{"formula": "Cu2Te", "sg": "C2/c", "xc": "DFT-PBE", "energy relative to the Fm-3m phase [meV per atom]": 7.77}
{"formula": "copper tin oxide (CuSnO2)", "case": "2D form, ε_biax = +0.75% in plane", "xc": "DFT-r2SCAN", "avg. in-plane σ2D (tension > 0) [N/m]": 0.868}